First-principles data

LuAgAl (P-62m) by r2SCAN -> enthalpy of formation -0.41 eV per atom
Tl2HgSb2Te5 (P3m1) by r2SCAN+rVV10 -> enthalpy of formation -0.21 eV per atom
EuRhAs (I41md) by r2SCAN -> atomic volume 21.5 Å3/atom
Li2BeSiO4 (I-42m) by r2SCAN -> crystallographic density Dx 2.78 g/cm³, signed distance to the hull of all other phases (positive above) 83 meV/atom, atomization energy per atom 5.62 eV per atom [measured: Li2BeSiO4 (liberite, Pc): density = 2.69 g/cm³ (measured specific gravity)]